At the r2SCAN+U level, monoclinic Cu2CoSiO5 in No. 4 shows a net spin moment of 0.00 Bohr magnetons per atom. According to HSE06 hybrid DFT, ScAsO3 in Pnma has a net spin moment of 0.00 Bohr magnetons per atom. At the r2SCAN meta-GGA level, rhombohedral Ca2Rh3Al in No. 166 shows a net spin moment of 0.00 Bohr magnetons per atom. At the r2SCAN+rVV10 level, orthorhombic MgNiGe in No. 62 shows a net spin moment of 0.00 Bohr magnetons per atom. At the r2SCAN meta-GGA level, tetragonal BaAu4Al4 in No. 87 shows a net spin moment of 0.00 Bohr magnetons per atom. At the r2SCAN meta-GGA level, Mn4RuAl5 in Pmmm shows a net spin moment of 0.00 Bohr magnetons per atom. According to r2SCAN+rVV10, lanarkite-type Pb2MoO5 has a net spin moment of 0.00 Bohr magnetons per atom. According to r2SCAN+rVV10, orthorhombic La4O4S3 in No. 38 has a net spin moment of 0.00 Bohr magnetons per atom. At the r2SCAN meta-GGA level, CaTi3N4 in R-3m shows a net spin moment of 0.00 Bohr magnetons per atom. At the r2SCAN+rVV10 level, tetragonal ordered Cd0.5Zn0.5Te in No. 122 shows a net spin moment of 0.00 Bohr magnetons per atom. At the r2SCAN meta-GGA level, orthorhombic NaGe3P3 in No. 26 shows a net spin moment of 0.00 Bohr magnetons per atom. At the optB86b-vdW level, tetragonal AgCu2SbS4 in No. 121 shows a net spin moment of 0.00 Bohr magnetons per atom. According to r2SCAN meta-GGA, tetragonal Sc2Ag3 in No. 139 has a net spin moment of 0.00 Bohr magnetons per atom. At the r2SCAN meta-GGA level, trigonal Hf2CoCuGe2 in No. 156 shows a net spin moment of 0.00 Bohr magnetons per atom. At the r2SCAN meta-GGA level, Ba7Al13 in P-3m1 shows a net spin moment of 0.00 Bohr magnetons per atom. According to GGA-PBEsol, monoclinic Ta2NiAs in No. 11 has a net spin moment of 0.00 Bohr magnetons per atom. According to r2SCAN meta-GGA, orthorhombic SrO2 in No. 71 has a net spin moment of 0.00 Bohr magnetons per atom. According to r2SCAN meta-GGA, Pd8Au2Ge in C2/m has a net spin moment of 0.00 Bohr magnetons per atom. According to GGA-PBEsol, CaPbTi2O6 in Pmc21 has a net spin moment of 0.00 Bohr magnetons per atom. At the r2SCAN meta-GGA level, hexagonal Zr3Nb2Si3 in No. 193 shows a net spin moment of 0.00 Bohr magnetons per atom. According to r2SCAN meta-GGA, Mn8Co in I4/mmm has a net spin moment of 0.00 Bohr magnetons per atom. At the r2SCAN+U level, β-Mn2V2O7 shows a net spin moment of 0.91 Bohr magnetons per atom. At the r2SCAN+U level, monoclinic Mn3(AsO4)2 in No. 14 (remark: the magnetic order is undecided) shows a net spin moment of 0.38 Bohr magnetons per atom. According to r2SCAN meta-GGA, tongbaite (Cr3C2) has a net spin moment of 0.00 Bohr magnetons per atom.